compound  case  theory  remark  isotropic ¹⁷⁷Hf hyperfine coupling a [MHz]  axial ¹⁷⁷Hf hyperfine coupling b (A∥ = a + 2b) [MHz]
ferroelectric orthorhombic hafnia  H–Sc defect pair (H(i)–Sc(Hf)), charge -1, spin 1/2, about C1 symmetry, nucleus: Hf with 7 O at 2.05 to 2.22 Å, 4.68 Å from the atom with the most spin  HSE  hardly checked against measurements for such a metal; this charge is never the stable one; the electron may be partly the host's own; the orbital term is left out, and may be large; the isotropic part lacks core polarization  32.1  0.88